DFT results

Compound	Space group	Functional	Result
ordered In0.125Ga0.875	I4/mmm, #139	r2SCAN meta-GGA	formation energy from the elements 0.14 eV/atom
Cr2Ni9Rh	P4/mmm, #123	r2SCAN meta-GGA	average QTAIM atomic volume of Cr 9.9 Å3; average QTAIM atomic volume of Ni 11.3 Å3; average QTAIM atomic volume of Rh 14.3 Å3
Sc2Pd5In	Pbam, #55	r2SCAN meta-GGA	EFG Vzz (Sc) -0.41 ×10²¹ V/m²; EFG asymmetry (Sc) 0.89; magnitude of the Sc quadrupole coupling constant 2.16 MHz; highest-frequency Sc NQR line 0.424 MHz; EFG Vzz (In) 3.35 ×10²¹ V/m²; EFG asymmetry (In) 0.77
MnZrSnO6	P4_2nm, #102	r2SCAN+U	formation energy from the elements -2.47 eV/atom